First-principles data

[ωB97M-V//r2SCAN+rVV10] methylated a-SiO2 (SiOCH model) with 2.8 Si-CH3 and 1.4 OH per nm², reaction O-[C3H9Si]* + Co(iPr-amd)2 → O-Co(iPr-amd)* + [C3H9Si]iPr-amd (Co(iPr-amd)2 = bis(N,N'-diisopropylacetamidinato)cobalt) at a full inhibitor layer of (dimethylamino)trimethylsilane (bound by SiMe3(NMe2) + H* → SiC3H9* + C2H7N; 0.7 per nm²), 1.45 nm² cell (remark: not checked against measurements; one patch of a glass that a learned potential made; the slab may have a lower form): transition-state energy (relative to the separated reactants) = 1.11 eV, activation barrier (from the adsorbed state) = 2.10 eV, reaction energy (from the separated reactants to the adsorbed products) = 0.10 eV, reaction energy (from the separated reactants to the separated products) = 1.20 eV
[r2SCAN+rVV10] clean tungsten (110) surface, reaction [C6H5N]H* + Hf(NMe2)4 → [C6H5N]Hf(NMe2)3* + HNMe2 (Hf(NMe2)4 = tetrakis(dimethylamido)hafnium) at a full inhibitor layer of aniline (bound by aniline → C6H6N* + ½ H2; 2.7 per nm²), 1.48 nm² cell (remark: not checked against measurements): transition-state energy (relative to the separated reactants) = -0.02 eV, activation barrier (from the adsorbed state) = 0.95 eV, reaction energy (from the separated reactants to the adsorbed products) = -1.01 eV, reaction energy (from the separated reactants to the separated products) = -0.62 eV
[r2SCAN+rVV10] clean ruthenium (0001) surface, reaction AlH3(NMe3) → AlH2(NMe3)* + H* (AlH3(NMe3) = trihydrido(trimethylamine)aluminium) at a full inhibitor layer of butanethiol (bound by BuSH → C4H9S* + ½ H2; 5.7 per nm²), 1.57 nm² cell (remark: not checked against measurements; from a constrained structure, not a true saddle; other bonds change too; the inhibitors move aside, over an unknown barrier; the top may be a constrained point on the way into the layer): transition-state energy (relative to the separated reactants) = 1.88 eV, shift of the transition-state energy by the inhibitor (inhibited less uninhibited surface, each at its best site) = 6.46 eV
[optB88-vdW//r2SCAN+rVV10] bare TiN(100), reaction Ru(cymene)(chd) → Ru(cymene)* + chd* (Ru(cymene)(chd) = (1,3-cyclohexadiene)(p-cymene)ruthenium) at a full inhibitor layer of acetic acid (bound by AcOH → C2H3O2* + ½ H2; 5.6 per nm²), 1.78 nm² cell (remark: not checked against measurements; a surface atom is drawn up, over an unknown barrier; from a constrained structure, not a true saddle; its electronic state is in doubt; the inhibitors move aside, over an unknown barrier): transition-state energy (relative to the separated reactants) = 5.73 eV, activation barrier (from the adsorbed state) = 6.56 eV